Calculated properties

[r2SCAN] defect complex of W_Zn and H near the interface of amorphous HfO2 on amorphous InGaZn4O7, d_int = 0.3 Å (in a-HfO2, from interface #1) (remark: one site in one model; one charge is only metastable; includes a wider rearrangement of the stack; the same calculation in HSE06 missed its lab check): (+3/+2) charge transition level above the a-InGaZn4O7 VBM = 2.66 eV